At the a calculation of masses (PBEsol's bands fitted to HSE06's, with spin-orbit coupling) level, RbAu3Se2 (space group #164) (carriers: electrons) shows a least vertical distance from the electrons' band to the next, near its edge, in HSE06 of 1.36 eV.